Simulation summary

Task: estimate the rev-vdW-DF2 result for the reaction Hf(NH3)F3* → HfF3* + NH3* on Hf/N-terminated HfN(100) (remark: this method puts whole depositions too far uphill).
Answer: reaction energy (each species adsorbed separately) -0.14 eV

Task: estimate the RPBE//rev-vdW-DF2 result for splitting of CCH2CCHCHCC* into co-products CCHCHCC* and CH2C* on the (100) face of iridium (remark: not checked against measurements).
Answer: reaction energy (each species adsorbed separately) 0.22 eV